HfTeHI [R3m], +2.25% shear strain between [1-100] and [0001]; rVV10 (remark: doubtful); electron effective mass: 0.50 mₑ
C4H9PO4S [Pc], +3% [001] uniaxial strain; r2SCAN+rVV10 (remark: doubtful); electron effective mass: 2.10 mₑ
YHCl2 [P6_3/mmc], +1% [1-100] uniaxial strain; rMGGAC; electron effective mass: 1.31 mₑ
ordered Ge0.5Sn0.5Se0.5Te0.5 [P6_3mc]; HLE17; electron effective mass: 0.29 mₑ
post-aragonite CaCO3, P = 6 GPa; r²SCAN (remark: doubtful); electron effective mass: 1.81 mₑ
Li3NbS2Se2 [Cmm2], +1.6% biaxial strain parallel to (100), zero out-of-plane strain; HSE06; electron effective mass: 1.73 mₑ
C4H6N4O3S2 [P-1], (100) in-plane biaxial strain of -0.5%; rVV10; electron effective mass: 2.77 mₑ
C8H12O4 [P-1], at 8 GPa; rVV10; electron effective mass: 2.76 mₑ